At the CCSD(T)//ωB97X-D3(BJ) level, the gas-phase ion-pair formation e⁻ + MgCp(NHMe) → Mg(NHMe)⁺ + Cp⁻ + e⁻ (remark: not checked against measurements) shows a 0 K thermochemical threshold energy of 8.83 eV. According to B2GP-PLYP-D3(BJ)//ωB97X-D3(BJ), the gas-phase dissociative ionization e⁻ + Te(NEtMe)2 → Te(NEtMe)⁺ + NEtMe + 2 e⁻ (remark: not checked against measurements; a ground state's spin is unsure) has a 0 K thermochemical threshold energy of 9.03 eV. At the CCSD(T)//ωB97X-D3(BJ) level, the gas-phase dissociative electron attachment e⁻ + GaCpMe2 → GaCpMe + CH3⁻ (remark: not checked against measurements) shows a 0 K thermochemical threshold energy of 3.10 eV. According to PBE0-D3(BJ)//ωB97X-D3(BJ), the gas-phase dissociative ionization e⁻ + YCl2(NEt2) → YCl(NEt2)⁺ (rearranged) + Cl + 2 e⁻ (remark: not checked against measurements) has a 0 K thermochemical threshold energy of 10.78 eV. At the PBE0-D3(BJ)//ωB97X-D3(BJ) level, gas-phase e⁻ + WCl5(tetrahydrofuran) → WCl4(tetrahydrofuran)⁺ + Cl + 2 e⁻ (thf: tetrahydrofuran) (remark: not checked against measurements) shows a 0 K thermochemical threshold energy of 10.02 eV. At the CCSD(T)//ωB97X-D3(BJ) level, the gas-phase dissociative ionization e⁻ + AsCl2(SMe) → AsCl2 + SMe⁺ (rearranged) + 2 e⁻ (remark: not checked against measurements) shows a 0 K thermochemical threshold energy of 10.37 eV. According to ωB97M-V//ωB97X-D3(BJ), the gas-phase dissociative electron attachment e⁻ + La(SiMe3)Cl2 → LaCl2 + SiMe3⁻ (remark: not checked against measurements) has a 0 K thermochemical threshold energy of 1.54 eV. At the r2SCAN-D4//ωB97X-D3(BJ) level, the gas-phase dissociative ionization e⁻ + V(NMe2)2 → V(NMe2) + NMe2⁺ (rearranged) + 2 e⁻ (remark: not checked against measurements) shows a 0 K thermochemical threshold energy of 9.11 eV. At the r2SCAN-D4//ωB97X-D3(BJ) level, the gas-phase dissociative ionization e⁻ + B(NH2)(NHtBu)2 → B(NH2)(NHtBu) + NHtBu⁺ (rearranged) + 2 e⁻ (remark: not checked against measurements) shows a 0 K thermochemical threshold energy of 9.58 eV. At the B2GP-PLYP-D3(BJ)//ωB97X-D3(BJ) level, the gas-phase ion-pair formation e⁻ + SiF3(iPr-amd) → SiF3⁻ + iPr-amd⁺ (rearranged) + e⁻ (iPr-amd: N,N'-diisopropylacetamidinato) (remark: not checked against measurements) shows a 0 K thermochemical threshold energy of 7.91 eV. According to PBE0-D3(BJ)//ωB97X-D3(BJ), the H⁻ + Se(NiPr2)⁺ ion-pair channel of gas-phase SeH(NiPr2) under electron impact (remark: not checked against measurements) has a 0 K thermochemical threshold energy of 9.27 eV. At the PBE0-D3(BJ)//ωB97X-D3(BJ) level, the gas-phase dissociative electron attachment e⁻ + PdF(hfac) → Pd(hfac)⁻ + F (hfac: hexafluoroacetylacetonato) (remark: not checked against measurements) shows a 0 K thermochemical threshold energy of 1.42 eV.